{"formula": "CH3NC(CH3)O adsorbate on Ru(0001)", "xc": "rev-vdW-DF2", "remark": "this method missed its lab check", "formation energy w.r.t. CH4(g) + NH3(g) + H2O(g) + H2(g) [eV]": 1.73}